Computed values

1. CrCl3 (chromium trichloride), 2D form: PBE mean nearest-neighbour (NN) spacing 2.357 Å, vertical distance between the top and bottom atoms 2.672 Å, cell length a 6.050 Å, average Cl-site bond length (2 nearest neighbors) 2.357 Å
2. Ca2Y2CAs2 [P-6m2], +4.5% shear strain between [0001] and [1-100]: PBEsol mean nearest-neighbour (NN) spacing 2.638 Å, shortest Ca nearest-neighbour distance 2.529 Å, longest Ca–neighbour distance in the first coordination sphere 2.530 Å
3. GeSb2Te4 (GST124), 2D form, biaxially strained in plane by -0.75%: PBEsol mean nearest-neighbour (NN) spacing 2.943 Å, vertical distance between the top and bottom atoms 11.01 Å, shortest Ge nearest-neighbour distance 2.788 Å, longest Ge–neighbour distance in the first coordination sphere 2.788 Å
4. CuHFCl [R3m], +2% biaxial strain in the (0001) plane, other dimensions held: PBE+D3(BJ) mean nearest-neighbour (NN) spacing 1.563 Å, shortest H nearest-neighbour distance 0.954 Å, longest H–neighbour distance in the first coordination sphere 0.954 Å
5. TaTi [Cmmm, no. 65], (010) in-plane biaxial strain of +1%, no out-of-plane cell relaxation: PBE mean nearest-neighbour (NN) spacing 2.852 Å, shortest Ti nearest-neighbour distance 2.852 Å, longest Ti–neighbour distance in the first coordination sphere 2.869 Å
6. zinc-blende InP [F-43m], +1% biaxial strain in the (001) plane, other dimensions held: PBE mean nearest-neighbour (NN) spacing 2.597 Å, shortest In nearest-neighbour distance 2.597 Å, longest In–neighbour distance in the first coordination sphere 2.597 Å
7. VMoS3Te, 2D form, biaxially strained in plane by +1.2%: PBEsol mean nearest-neighbour (NN) spacing 2.413 Å, vertical distance between the top and bottom atoms 3.365 Å, shortest Te nearest-neighbour distance 2.694 Å, longest Te–neighbour distance in the first coordination sphere 2.705 Å
8. Sr2FeNbO6 (strontium iron niobate) [P4/mmm, no. 123], keeping the Sr2AlNbO6 lattice: PBE mean nearest-neighbour (NN) spacing 2.103 Å, average Fe-site bond length (6 nearest neighbors) 1.979 Å